DFT results

chalcopyrite CdSiAs2 / HSEsol (remark: without LO-TO splitting) / highest optical phonon frequency at Γ: 403 1/cm
kesterite-type Cu2ZnSiS4 / r²SCANh (remark: without LO-TO splitting) / highest optical phonon frequency at Γ: 499 1/cm
CaMnGe2O6 (space group C2/c) / r²SCAN+U (remark: without LO-TO splitting) / highest optical phonon frequency at Γ: 836 1/cm
La2Zr2O7 (space group Fd-3m) / r²SCANh (remark: without LO-TO splitting) / highest optical phonon frequency at Γ: 747 1/cm
Y2Cr2O7 (space group I41/a) / r²SCAN+U (remark: without LO-TO splitting) / highest optical phonon frequency at Γ: 710 1/cm
β-Sr2SiO4 (space group P21/c) / HSE06 (remark: without LO-TO splitting) / highest optical phonon frequency at Γ: 974 1/cm
Pb2Ti3O8 (space group P21/m) / r²SCANh (remark: without LO-TO splitting) / highest optical phonon frequency at Γ: 906 1/cm
Ca2Al2O5 (space group Ima2) / r2SCAN (remark: without LO-TO splitting) / highest optical phonon frequency at Γ: 825 1/cm
CaBi2Te4 (space group R-3m) / r²SCAN+rVV10 (remark: without LO-TO splitting) / highest optical phonon frequency at Γ: 200 1/cm
YScO2(O2) (space group Cm) / r2SCAN (remark: without LO-TO splitting) / highest optical phonon frequency at Γ: 905 1/cm
Zn2HfO4 (space group P4122) / r²SCAN0 (remark: without LO-TO splitting) / highest optical phonon frequency at Γ: 713 1/cm
Ba2Zr7O16 (space group R-3) / r2SCAN (remark: without LO-TO splitting) / highest optical phonon frequency at Γ: 758 1/cm
Ga2BP3O12 (space group P63/m) / r²SCANh (remark: without LO-TO splitting) / highest optical phonon frequency at Γ: 1430 1/cm
brownmillerite Sr2In2O5 (space group Ima2) / r²SCANh (remark: without LO-TO splitting) / highest optical phonon frequency at Γ: 703 1/cm
Zn2Si2AsP3 (space group C2) / HSEsol (remark: without LO-TO splitting) / highest optical phonon frequency at Γ: 504 1/cm
LaPaS4 (space group R-3m) / r²SCANh (remark: without LO-TO splitting) / highest optical phonon frequency at Γ: 336 1/cm